[DFT (r2SCAN)] amorphous In-Ga-Zn-O (In:Ga:Zn = 1:1:4), O atom (bonded to 2 Ga and 2 Zn; 3.13 Å from the defect) at an O vacancy (charge +2; the missing O was bonded to 1 In, 1 Ga and 2 Zn; nearest metals Zn at 1.7 Å, Zn at 2.1 Å, Ga at 2.3 Å, In at 2.7 Å and Zn at 3.1 Å) (remark: such values missed their lab check; a learned potential made the glass): ¹⁷O quadrupolar coupling constant C_Q = -1.98 MHz, electric field gradient asymmetry parameter = 0.39
[r²SCAN ΔSCF on HSE06 geometries] Al2O3/Si(001) interface, Al atom (bonded to 6 O at 1.82 to 2.28 Å; 3.7 Å into the amorphous Al2O3 from the interface) in a stack (remark: atoms' shifts narrowly missed their lab check; one small model of the interface; the frozen core made Al's shifts 12% off in test molecules): Al 2p XPS peak shift towards higher binding energy from the average position inside the amorphous Al2O3 = 0.14 eV
[HSE06 on r²SCAN geometries] amorphous InGaZnO4 with a low mass density of 4.75 g cm⁻³, H atom (neighbours In at 1.71 Å (which has 3 O); nearest O at 3.06 and 3.21 Å) at an O vacancy holding two H (charge 0; as two H on metals; the missing O was bonded to 2 In and 1 Zn; nearest metals In at 2.1 Å, In at 2.5 Å, Zn at 2.5 Å, Zn at 2.6 Å and Zn at 3.7 Å) (remark: such values missed their lab check, which had only other elements; a learned potential made the glass): NQCC C_Q for ²H = 0.063 MHz, electric field gradient asymmetry parameter = 0.05
[r²SCAN ΔSCF] amorphous In-Ga-O with In:Ga = 1:1, O atom (of those within 4 Å) whose 1s level changes most at an O vacancy (charge +2) (remark: not checked against measurements; a learned potential made the glass; without the cell's charged background, about 0.2 eV higher per unit of positive charge; some sites include a lasting rearrangement of the glass): mean shift in O 1s core-electron binding energy (ΔCEBE) across 16 sites, measured from the oxygen average in the defect-free film = 0.30 eV, O 1s BE shift vs. the defect-free film's O mean (lowest of 16 sites) = -0.83 eV, O 1s core-level shift (CLS) from the mean O 1s BE of the defect-free film, maximum across 16 sites = 1.06 eV, relative O 1s binding energy (O mean in the defect-free film set to zero), mean across the 4 sites with 2 In + 1 Ga coordination = 0.27 eV, relative O 1s binding energy (O mean in the defect-free film set to zero), mean across the 6 sites with 1 In + 2 Ga coordination = 0.18 eV
[r²SCAN+rVV10] HfO2 (polar orthorhombic Pca2₁) doped with Sr on 3.12% of the cation sublattice and charge-balanced by vacancies on 1.56% of O sites, biaxially strained (0%) (001) film, one Hf31SrO63 special quasi-random supercell, monodomain state, direction 1 the long axis and direction 3 the polar axis, with P measured from fluorite (remark: not checked against measurements): out-of-plane d33,f of a substrate-clamped film = -3.59 pm/V
[DFT (r2SCAN)] amorphous In-Ga-O with In:Ga = 3:1, O atom (bonded to 4 In; 3.75 Å from the defect) at an O vacancy (charge 0; the missing O was bonded to 3 In and 1 Ga; nearest metals Ga at 1.5 Å, In at 1.8 Å, In at 2.4 Å, In at 3.3 Å and Ga at 3.3 Å) (remark: such values missed their lab check; a learned potential made the glass): ¹⁷O quadrupolar coupling constant C_Q = -1.68 MHz, electric field gradient asymmetry parameter = 0.56
[rev-vdW-DF2] HCOOH* → COOH* + H* on Mo(110) precovered with 10.7 F/nm², periodic surface cell of 1.12 square nanometres (remark: this method missed its lab check on clean surfaces' barriers; the layer rearranges into a higher form than its reference, and a lower one may exist; the layer has a lower arrangement that the search missed; the barrier may be too high, as the path starts above the reactants' lowest state): forward barrier Ea,fwd, referenced to the adsorbed reactant = 0.46 eV, reverse activation barrier from the separately adsorbed products = 1.05 eV
[r²SCAN + a Boltzmann size-effect model] C54 TiSi2 [Fddd], (010) top surface, current along [100], single crystal with fully diffuse surfaces, with a the shortest axis and c the longest (remark: not checked against measurements; its bulk resistivity comes from a calculation that missed its lab check): square-wire resistivity at 295 K and 5 nm linewidth = 29.0 uOhm cm, square-wire resistivity at 295 K and 10 nm linewidth = 19.9 uOhm cm, square-wire resistivity at 295 K and 20 nm linewidth = 15.0 uOhm cm
[transition-state theory on ωB97M-V//r²SCAN+rVV10] amorphous Al2O3 with 7.2 OH per 100 Å² of surface, reaction [C2H3O2]* + Hf(NMe2)4 → NMe2* + [C2H3O2]Hf(NMe2)3* (Hf(NMe2)4 = tetrakis(dimethylamido)hafnium) at a full inhibitor layer of acetic acid (bound by AcOH + OH* → C2H3O2* + H2O; 5.4 per nm²), less one molecule per cell,, cell footprint 1.11 nm², gas pressure set to 10 Pa (remark: not checked against measurements; one patch of a glass that a learned potential made; the reference layer relaxed to a lower form; the slab has a lower form; with estimated vibrations): activation energy of the reaction from the adsorbed state, from the local Arrhenius slope at 250 °C = 1.60 eV, log k (base 10, k in s⁻¹) for the surface reaction from the adsorbed state at 250 °C = -2.3, log10 of the site-normalized forward reaction rate in s⁻¹ at 250 °C, treating the reaction as irreversible = -11.4
[LDA on rescaled PBEsol geometries] NiAl [Pm-3m], step along [011] on the Al-ended (100) surface, unreconstructed, one layer high, from the vicinal (5 -1 1) surface with terraces 10.1 Å wide, third lowest-energy edge termination in PBEsol at midway chemical potentials, whose least coordinated atom is Al with 4 neighbours, with 1 more Al atom per period than the crystal and its terraces would have (remark: the same calculation in r2SCAN+rVV10 missed its lab check): E_step per period (μ halfway between the pure-element limits) = 1302 meV, formation energy per unit length of step edge (chemical potentials centered between the pure-element bounds) = 324.6 meV/Å, step energy per repeat unit under Ni-rich conditions (Δμ_Ni = 0 relative to elemental Ni) = 2012 meV, step energy per repeat unit under Al-rich conditions (Δμ_Al = 0 relative to elemental Al) = 593 meV
[rev-vdW-DF2] CH3NH2 adsorbed on Rh(111): ZPE change on adsorption = 0.08 eV, total net Bader charge summed over the adsorbate atoms = 0.19 e, ΔΦ upon adsorption (1 adsorbate per 1.01 nm²) = -1.04 eV, ω_max of the adsorbate (harmonic) = 3387 cm⁻¹
[rev-vdW-DF2] reaction CoH* + H* → Co* + H2* on Co/Si-terminated CoSi(100) (remark: this method puts whole depositions too far uphill): reaction energy E_rxn, non-interacting separate adsorbates = 0.21 eV
[ωB97M-V/SMD//B3LYP-D4] the second transition state in the aqueous cleavage of the Si-N bond of Si(NH2)2(OH)-NHSiH3 (a cluster model of silicon nitride) by OH⁻ with N(CH3)4⁺, 3 further explicit waters, etchant at 1 mol/L, its parts already together, associative path; at this point: H transfer: Wiberg bond index of the Si–N bond to the leaving group = 0.46, charge of the central Si in Knizia's intrinsic atomic orbital scheme = 1.73 e, net atomic charge of the leaving N from IAO population analysis = -1.03 e
[HSE06 on r²SCAN geometries] amorphous In-Zn-O with In:Zn = 1:3, Zn atom (bonded to 5 O at 2.01 to 2.15 Å) (the lower in coupling of 2 such), pristine structure from quench run 2 (remark: such values missed their lab check; a learned potential made the glass): electric quadrupole interaction constant C_Q(⁶⁷Zn) = 20.8 MHz
[transition-state theory with Eckart tunneling on CCSD(T)//ωB97X-D3(BJ)] gas-phase abstraction pathway from GeCl2 + SiH3 to GeCl + SiH3Cl (remark: this method's rates of abstraction were about tenfold off measurements; overstated, as the saddle lies below the reactants; its basis overbinds saddles with such heavy atoms, so the barrier is probably too low): log10 rate constant (cm3 molecule-1 s-1, 100 °C, high-P limit) = -9.9, log10 rate constant (cm3 molecule-1 s-1, 200 °C, high-P limit) = -10.6, log10 rate constant (cm3 molecule-1 s-1, 300 °C, high-P limit) = -11.0, log10 rate constant (cm3 molecule-1 s-1, 400 °C, high-P limit) = -11.3
[HSE06 (relaxed in HSE06)] interstitial O2 molecule in amorphous In-Ga-Zn oxide (In:Ga:Zn = 10:1:1), located by a void, where at net charge 0 it sits as triplet molecular O2, one end forming a 2.64 Å In–O bond and the other O free of metal bonds (remark: a learned potential made the glass; not checked against measurements, and a related check on crystals missed; one site in one model): Ec − ε(-/0) = 0.50 eV
[PBEsol on r²SCAN geometries] MoSi2 [I4/mmm], 1/2[1-11](110) slip, interplanar spacing at the slip plane 2.33 Å, 3% tensile strain normal to the slip plane, work against the constant normal stress included (remark: not checked against measurements): unstable stacking energy, atoms relaxed laterally as well as along the fault normal = 1865 mJ/m²
[DFT (r2SCAN)] amorphous In-Ga-O with In:Ga = 1:5, O atom (bonded to 3 Ga; 3.43 Å from the defect) at an O vacancy (charge +2; the missing O was bonded to 3 Ga; nearest metals Ga at 2.1 Å, Ga at 2.6 Å, Ga at 2.7 Å, Ga at 3.1 Å and Ga at 3.4 Å) (remark: such values missed their lab check; a learned potential made the glass; includes a lasting rearrangement of the glass; the sign means little, as η is near 1): ¹⁷O quadrupolar coupling constant C_Q = -3.77 MHz, electric field gradient asymmetry parameter = 1
[hybrid DFT (HSE06)] 4H-SiC [P6_3mc], C_i-C_i complex, 4H polytype, charge +1, spin 1/2, about Cs symmetry, nucleus: Si with 4 C at 1.86 to 1.89 Å, 2.8 Å from the atom with the most spin: integrated spin magnetization in the atom's Voronoi volume = 0.021 electrons, site-projected net spin of s character (PAW sphere) = 0.004 electrons, p contribution to the site's PAW-sphere spin magnetisation = 0.012 electrons, atomic d spin population ρd (PAW sphere) = 0.002 electrons
[PBE0-D3(BJ)//ωB97X-D3(BJ)] gas-phase protolysis Ir(EtCp)(cod) + CH3OH → Ir(CH3O)(cod) + EtCpH, EtCpH: 1-ethylcyclopentadiene, cod: 1,5-cyclooctadiene (remark: the same calculation in ωB97M-V missed its lab check on transition metals' reaction enthalpies): heat of reaction ΔH at 298 K = 190.8 kJ mol⁻¹
[ωB97M(2)//PBE0-D3(BJ)] gas-phase reaction BH2Et → BH + C2H6 (remark: not checked against measurements): heat of reaction at 298 K (ΔH, negative if exothermic) = 355.8 kJ mol⁻¹
[r²SCAN with spin–orbit coupling] Au5Sn [R32], r2SCAN-optimized geometry: average Fermi velocity = 10.2 ×10⁵ m/s
[LAK on r²SCAN+rVV10 geometries] 2H-MoSe2 (P63/mmc) substitutionally doped with phosphorus to 6.7×10²⁰ cm⁻³ (2.08% of the selenium sites), periodically doped bulk layered solid, neutral dopants, cell held at the pristine r2SCAN+rVV10 size and shape, no spin-orbit interaction (remark: the same calculation in HSE06 missed its lab check): optical effective mass m*_opt (undoped host, rigid bands, same hole concentration) = 0.992 m_e, unscreened plasma frequency ħω_p (rigid-band model of the undoped host, same hole density) = 0.967 eV
[hybrid DFT (HSE06)] wurtzite Al0.67Sc0.33N with Si on 12.5% of the cation sites and compensating vacancies on 4.17% of the cation sites, stress-free, one quasi-random Al24Sc16Si6N48 cell, single domain (remark: not checked against measurements): stiffness coefficient C11 = 290 GPa, stiffness coefficient C12 = 135 GPa, stiffness coefficient C13 = 116 GPa, stiffness coefficient C33 = 222 GPa, stiffness coefficient C44 = 95 GPa